Calculated properties

optB88-vdW//rev-vdW-DF2 predicts that Al(CH3)3* → Al(CH3)2* + CH3* on Cl-precovered (8.6 nm⁻²) Al/Sc-terminated Al3Sc(111) (1.16 nm² cell) (remark: this method puts whole depositions too far uphill; the layer rearranges into a higher form than its reference, and a lower one may exist) has an energy change of the surface reaction, each species adsorbed on its own of -0.46 eV.
r²SCAN gives an O atom (bonded to 2 In and 1 Ga; to 3 In and 1 Ga without the defect; 3.12 Å from the defect) at interstitial H (charge -1; as a hydroxyl; nearest metals Ga at 2.2 Å, Zn at 2.3 Å, In at 2.4 Å, In at 3.0 Å and In at 3.0 Å) in amorphous In-Ga-Zn oxide (In:Ga:Zn = 2:1:1) (remark: not checked against measurements; a learned potential made the glass; it may ionize in a larger cell; metals trap two of the electrons, and in HSE06 such forms are almost never as stable as charge +1; without the cell's charged background, about 0.2 eV higher per unit of positive charge; with the core hole its sign may differ) an initial-state O 1s core-level binding energy shift relative to the O average in the defect-free film of -0.48 eV and an initial-state O 1s core-level binding energy shift relative to the same atom in the defect-free structure of 0.15 eV.
LAK on r2SCAN geometries predicts that crystalline GaSb (F-43m) containing 6.25 S_Sb impurities per hundred Sb sites (1.1×10²¹ cm⁻³) (periodic array of neutral dopants, at the undoped r2SCAN+rVV10 lattice, no spin-orbit coupling) (remark: not checked against measurements; the band is ill-defined at some k-points) has a spectral weight of the unfolded band at the Fermi surface of 51 %, a S character of the band at the Fermi surface of 7.8 % and a projected weight of the undoped band on the atom to be replaced, at the Fermi surface of 3.4 %.
r2SCAN+rVV10 predicts that the etch step ClF3(g) → Cl (on 3 Ta) + 3 F (each on 3 Ta) (ClF3 breaking its Cl-F bond) on bare θ-TaN(0001), ending in Ta (0.89 nm² cell) (remark: not checked against measurements; no saddle was found; the surface is metastable, as it has a lower form) has a forward activation energy, relative to the initial state (IS) of 0.00 eV.
r2SCAN+rVV10 on rescaled rev-vdW-DF2 geometries gives Pd in place of one Si atom in the top plane of the Si-terminated NbSi2(10-12) surface (remark: the same calculation in rev-vdW-DF2 missed its lab check on pure metals; metastable, as the impurity lies lower away from the site) a reaction energy ΔE for host + Pd(s) → Pd-substituted host + Si(s) of 1.15 eV and a ΔE_seg (this site minus the equivalent site at 4.1 Å depth) of -0.41 eV.
rev-vdW-DF2//r2SCAN+rVV10 gives Mo(CO)6 adsorbed on bare GaAs(110) (coverage 0.74 per nm², intact) (remark: the same calculation in r2SCAN+rVV10 missed its lab check) an Ead (negative values indicate attraction to the surface) of -0.41 eV.
r²SCAN gives an O atom (bonded to 1 In, 1 Ga and 1 Zn; 3.82 Å from the defect) at an O vacancy (charge 0; the missing O was bonded to 1 In and 2 Ga; nearest metals In at 1.6 Å, Ga at 1.8 Å, Ga at 2.1 Å, In at 2.9 Å and In at 3.6 Å) in amorphous indium gallium zinc oxide with an atomic ratio of In:Ga:Zn = 2:3:1 (remark: not checked against measurements; a learned potential made the glass; with the core hole its sign may differ) an initial-state O 1s core-level binding energy shift relative to the O average in the defect-free film of -0.21 eV and an initial-state O 1s core-level binding energy shift relative to the same atom in the defect-free structure of -0.21 eV.
HSE06 on r2SCAN geometries predicts that an In atom (bonded to 6 O; to 5 O without the defect; 3.62 Å from the defect) at an O vacancy (charge +2; the missing O was bonded to 3 In and 1 Ga; nearest metals In at 2.4 Å, In at 2.4 Å, Ga at 2.5 Å, In at 2.6 Å and Ga at 3.1 Å) in a-InGaO (In:Ga = 1:1) (remark: such values missed their lab check, which had only other elements; a learned potential made the glass; includes a lasting rearrangement of the glass) has a ¹¹⁵In C_Q of 296 MHz.
PBEsol gives the band of the antisymmetric N-B stretch of BH2 bonded to B and N (2 modes per cell) at the reacting site after the step N-H* + B2H6 → N-B2H5* + H2 on β-Si3N4(0001) with 6.0 NH2 and 6.0 NH per nm² (1.5 nm² cell) (remark: not checked against measurements; the product may have lower forms; rough, from few k-points) an absolute IR intensity A per cell (E ∥ surface, both directions summed) of 65 km/mol.
RPBE-D3//r2SCAN+rVV10 gives CF2 on m-ZrO2(-111) bearing 2.3 singly coordinated OH, 2.3 bridging OH and 2.3 molecular H2O per nm² (coverage 0.75 per nm², intact) (remark: not checked against measurements; at best metastable, as a reacted form is lower in r2SCAN+rVV10; a bond of the surface opens) an Ead (negative values indicate attraction to the surface) of -1.32 eV.
r²SCAN gives an O atom (bonded to 4 In; to 3 In without the defect; 3.94 Å from the defect) at an O vacancy (charge +2; the missing O was bonded to 4 In; nearest metals In at 2.1 Å, In at 2.4 Å, In at 2.6 Å, In at 3.1 Å and In at 3.1 Å) in amorphous In-Zn oxide (In:Zn = 5:1) (remark: not checked against measurements; a learned potential made the glass; without the cell's charged background, about 0.2 eV higher per unit of positive charge; with the core hole its sign may differ) an initial-state O 1s core-level binding energy shift relative to the O average in the defect-free film of -0.15 eV and an initial-state O 1s core-level binding energy shift relative to the same atom in the defect-free structure of 0.36 eV.
HISS gives boron-site iron in c-BN (net spin 4 μB at charge +1 and 5 μB at charge 0, in a metastable form at charge +1) (remark: a lower electronic state was found; this method missed its lab check) an E(0/+1) - E_VBM of 0.53 eV and a donor ionization energy (0/+1) of 6.13 eV.
binary-encounter-Bethe (BEB) theory on G0W0 levels//ωB97X-D3(BJ) predicts that gaseous PdBr (name: palladium monobromide) (remark: not checked against measurements) has a peak total electron-impact ionisation cross-section of 11.2 Å² and an electron energy at the ionization cross section maximum of 68 eV.
transition-state theory on RPBE with PBEsol's prefactor predicts that a single Cu adatom on two layers of pseudomorphic Ni on Ru(0001) (remark: not checked against measurements; the adatom is metastable, as it's lower once it enters or rearranges the surface; it's partly embedded in the top layer; the added element's arrangement is assumed) has a k_hop per path along the easiest direction (T = 25 °C) of 1.5e+11 s⁻¹.
r2SCAN-D4/SMD//B3LYP-D4 gives F⁻-mediated splitting of Sc(OH)F(H2O)-NHSc(OH)2(H2O) (ScN model cluster) at its Sc–N bond under aqueous conditions (3 further explicit waters, etchant at 1 mol/L, a path on which the metal first binds the new group) (remark: this method missed its lab check; the metal has fewer neighbors than in many solids, so may react far more easily than its film; the metal may hold too few waters; ωB97M-V's barriers on metals are below measured ones; forms with a further bridge, which can be much lower, were left out) a Δ‡G at 25 °C (greatest increase from the reactants or any preceding local minimum) of 45.4 kJ mol⁻¹ and a log10 of the Eyring rate constant per bond (s⁻¹) at 25 °C and 1 M etchant of 4.8.
HSE06 gives the zirconium-fluorine pair (Zr_La–F_O) in hexagonal La2O3 (charge -1, spin 1/2, on the O site with 6 La at a mean 2.73 Å, about C1 symmetry, nucleus: F with 5 La at 2.61 to 2.93 Å and 2 O at 2.94 to 2.98 Å, part of the defect, 2.77 Å from the atom with the most spin) (remark: the cell is far too small for this state; in a test radical the isotropic part was over 25% off the all-electron value) a ¹⁹F principal hyperfine coupling constant (smallest in magnitude) of 2.54 MHz, a ¹⁹F principal hyperfine coupling constant (intermediate in magnitude) of 3.22 MHz, a ¹⁹F principal hyperfine coupling constant (largest in magnitude) of 4.86 MHz and a core-polarisation correction to a_iso(¹⁹F) of -0.07 MHz.